Simulation summary

- NH2 adsorbed on bare Cu(111), coverage 1.14 per nm², intact: r2SCAN+rVV10 shortest N(adsorbate)-Cu(surface) bond length 1.96 Å, largest change in N–H bond distance upon adsorption -0.011 Å